DFT results

## Sn at the (21-31) twin boundary in hcp Ru, substituting on the most compressed Ru site, one solute atom per 0.93 nm²
DFT (r2SCAN) results
remark: this method missed its lab check
segregation energy from a substitutional site in bulk Ru (negative if bound): 0.10 eV